At the RPBE//r2SCAN+rVV10 level, the reaction Ti(NMe2)4 → Ti(NMe2)3* + NMe2* (dissociative adsorption) on Cu(110) surface, no adsorbates or surface termination groups (1.08 nm² surface cell) (remark: not checked against measurements) shows an adsorption energy before reaction (negative if bound) of 1.35 eV, a reaction energy (from the separated reactants to the product) of 1.60 eV and a reaction energy (from the separated reactants to the product, at the best site found) of 1.00 eV. According to r2SCAN+rVV10, the reaction PCl3(g) → PCl2* + Cl* (dissociative adsorption; PCl2 goes to the Si adatom and Cl to the Si rest atom) at an adatom and the nearest rest atom (bare Si and bare Si) on clean Si(111)-(2×2) with adatoms (1.54 nm² surface cell) (remark: not checked against measurements) has an adsorption energy before reaction (negative if bound) of -0.56 eV and a reaction energy (from the separated reactants to the product) of -2.74 eV. According to r2SCAN+rVV10, the etch step (*O)2SiF2 + CH3F(g) → (*O)SiF3 + *OCH3 (CH3F breaking the Si-O back bond; once the site has reacted with 1 HF) on amorphous SiO2 with 4.1 F per nm² (at the Si that starts bonded to F at 1.56, F at 1.57, O at 1.60 and O at 1.60 Å, whose 1.60 Å bond breaks, 1.45 nm² cell) (remark: not checked against measurements; one patch of a glass that a learned potential made; one site of one small amorphous model; the surface is metastable, as it has a lower form) has an adsorption energy before reaction (negative if bound) of -0.35 eV and a reaction energy (from the separated reactants to the product) of -0.52 eV. According to HSE06-D3(BJ)//r2SCAN+rVV10, the reaction O-H* + TiCl4 → O-TiCl3* + HCl (first ligand exchange) on chlorinated α-Al₂O₃ (0001) surface with 5.1 terminal Cl and 5.1 bridging OH per nm² (1.37 nm² supercell) (remark: not checked against measurements) has an adsorption energy before reaction (negative if bound) of -0.38 eV, a reaction energy (from the separated reactants to the separated products) of 1.46 eV, a reaction energy (from the separated reactants to the separated products, at the best site found) of 1.01 eV, a reaction energy (from the separated reactants to the adsorbed products, before desorption) of 1.24 eV and a desorption energy of the gaseous product of 0.21 eV. According to RPBE//r2SCAN+rVV10, the reaction Ti(NMe2)4 → Ti(NMe2)3* + NMe2* (dissociative adsorption) on bare β-Si3N4(0001) (1.50 nm² supercell) (remark: not checked against measurements) has an adsorption energy before reaction (negative if bound) of -2.30 eV and a reaction energy (from the separated reactants to the product, at the best site found) of -1.97 eV. At the RPBE//r2SCAN+rVV10 level, the reaction OH* + H2O2 → OOH* + H2O (surface group's replacement) on β-Ga₂O₃(010), hydroxylated, terminal OH 5.8 nm⁻², bridging OH 5.8 nm⁻² (1.37 nm² surface cell) (remark: not checked against measurements) shows an adsorption energy before reaction (negative if bound) of -0.31 eV, a reaction energy (from the separated reactants to the separated products) of 0.49 eV, a reaction energy (from the separated reactants to the separated products, at the best site found) of 0.00 eV, a reaction energy (from the separated reactants to the adsorbed products, before desorption) of -0.07 eV and a desorption energy of the gaseous product of 0.56 eV. According to HSE06-D3(BJ)//r2SCAN+rVV10, the reaction P(SiH3)3(g) → P(SiH3)2* + SiH3* (dissociative adsorption; the two halves go to facing atoms of two dimer rows) at whichever two nearby dimer atoms give the lowest path (bare Ge and bare Ge) on bare germanium (001) wafer surface, 2×1 reconstructed (2.56 nm² surface cell) (remark: not checked against measurements) has an adsorption energy before reaction (negative if bound) of -1.79 eV, a reaction energy (from the separated reactants to the product) of -1.83 eV and a reaction energy (from the separated reactants to the product, at the best site found) of -2.52 eV. At the HSE06-D3(BJ)//r2SCAN+rVV10 level, the etch step CH3Cl(g) → CH3 (near the surface, with no covalent bond to it) + Cl (on 3 Mo) (CH3Cl breaking its C-Cl bond) on 2D MoS₂ monolayer with one top S in 16 removed (1.40 nm² surface cell) (remark: not checked against measurements) shows an adsorption energy before reaction (negative if bound) of -0.37 eV, a reaction energy (from the separated reactants to the product) of 0.05 eV and an energy of the same dissociation (from the separated reactants to its lowest product found, which may be bonded otherwise than in the equation) of -0.51 eV.